Ag2MgSiS4 (space group I-4, #82); SevenNet-0 (machine-learned potential); volume 22.3 Å³ per atom
zinc-blende Sn0.5Ge0.5; SCAN (remark: without LO-TO splitting); highest zone-center phonon 231 cm⁻¹
CoTi5Sb2 (space group I4/mcm, #140); r2SCAN+rVV10; density of states within about 0.4 eV of the Fermi level 1.165 states/eV per atom
ordered Zn0.25Cd0.75Se (space group I-42m, #121), uniaxial [110] strain of -1.6%; PBE+D3(BJ); lowest optical phonon at the zone centre (negative if imaginary) 29.87 cm⁻¹
rock-salt rubidium bromide (space group Fm-3m, #225), +1.5% (110) biaxial strain; PBEsol; electron effective mass 0.37 electron masses
Fe2MnSi (space group Fm-3m, #225); LAK; magnetic moment 1.53 μB per atom; vs experimental value: saturation moment per atom 0.6 μB (L2_1, 5 K, bulk, prepared at 900 C)
lead zirconate (space group Amm2, #38), -3% (001) biaxial strain, out-of-plane dimension fixed; PBE; electron effective mass 0.34 electron masses
ZnSiTe3 (space group R3c, #161); PBE; density 5.848 g/cm³; mean distance to the nearest neighbour 2.712 Å; lattice constant a 7.012 Å; lattice constant c 19.06 Å; mean distance from the Te site to its 4 nearest neighbours 2.811 Å
Ba2NbSnO6 (space group P4/mmm), +0.8% biaxial strain in the (110) plane; PBE; volume 15.0 Å³ per atom
Si5C3 (space group Cm, #8), -0.8% (001) biaxial strain; r2SCAN; lattice constant a 10.64 Å; lattice constant b 3.197 Å; lattice constant c 5.967 Å; density 2.921 g/cm³; mean distance to the nearest neighbour 1.854 Å; shortest distance from Si to its first shell of neighbours 1.867 Å
GeSi2 (space group I-4m2, #119), +1% (001) biaxial strain, out-of-plane dimension fixed; LDA; calculated smallest direct gap 0.443 eV
GeSi2O6 (space group C222, #21), at p = 3 GPa; rigid-ion Morse (force field); volume 14.6 Å³ per atom